crystal & system & method & remark & result \\
\hline
gas-phase reaction Hf(SiCl3)(NMe2)3 → Hf(NMe2)3 + SiCl3 & - & PBE0-D3(BJ) & not checked against measurements & bond dissociation enthalpy (BDE) at 298 K 331.3 kJ/mol; entropy of reaction, ΔS$_{rxn}$ (T = 298 K, P = 1 bar) 192 J/(mol K) \\
hydrogen interstitial (H_i) in a-In-Ga-Zn-O with In:Ga:Zn = 5:1:6 & 162-atom sample no. 6, Fermi level at the conduction band minimum, against ½H2 & HSE06 (relaxed in HSE06) & a learned potential made the glass; not checked against measurements & formation energy of the energetically most favourable site, charge +1 -0.89 eV; lowest formation energy over sites at charge -1, considering only hydride configurations at -1 0.81 eV \\